{"compound": "Ag5Al2La", "space_group": "No. 71", "method": "r²SCAN", "product of resistivity and electron mean free path along the least favourable axis [×10⁻¹⁶ Ω m²]": 16.6}
{"compound": "Ti5NbIr6", "space_group": "Immm", "method": "r²SCAN", "product of resistivity and electron mean free path along the least favourable axis [×10⁻¹⁶ Ω m²]": 23.8}
{"compound": "YMnFeB2", "space_group": "I-4m2", "method": "r²SCAN", "product of resistivity and electron mean free path along the least favourable axis [×10⁻¹⁶ Ω m²]": 44.0}
{"compound": "InRhZr", "space_group": "No. 189", "method": "r²SCAN", "product of resistivity and electron mean free path along the least favourable axis [×10⁻¹⁶ Ω m²]": 27.2}
{"compound": "NiPd2Se6", "space_group": "No. 12", "method": "r²SCAN+rVV10", "product of resistivity and electron mean free path along the least favourable axis [×10⁻¹⁶ Ω m²]": 43.2}
{"compound": "ordered Sr1.5Ca1.5Ag2", "space_group": "No. 38", "method": "r²SCAN", "product of resistivity and electron mean free path along the least favourable axis [×10⁻¹⁶ Ω m²]": 23.6}
{"compound": "LaSn2Zn2", "space_group": "No. 139", "method": "r²SCAN", "product of resistivity and electron mean free path along the least favourable axis [×10⁻¹⁶ Ω m²]": 20.6}
{"compound": "ScHf4Zn5", "space_group": "P4/mmm", "method": "r²SCAN", "product of resistivity and electron mean free path along the least favourable axis [×10⁻¹⁶ Ω m²]": 40.8}
{"compound": "Fe5CoPt2", "space_group": "I4/mmm", "method": "r²SCAN", "product of resistivity and electron mean free path along the least favourable axis [×10⁻¹⁶ Ω m²]": 10.0, "degree of spin polarization of the current [%]": 67}
{"compound": "La2NiPt3Sn4", "space_group": "No. 115", "method": "r²SCAN", "product of resistivity and electron mean free path along the least favourable axis [×10⁻¹⁶ Ω m²]": 32.3}
{"compound": "Ag3Al4La2Zn", "space_group": "No. 115", "method": "r²SCAN", "product of resistivity and electron mean free path along the least favourable axis [×10⁻¹⁶ Ω m²]": 21.2}
{"compound": "Sr3Pt3Cu", "space_group": "C2/m", "method": "r²SCAN", "product of resistivity and electron mean free path along the least favourable axis [×10⁻¹⁶ Ω m²]": 57.8}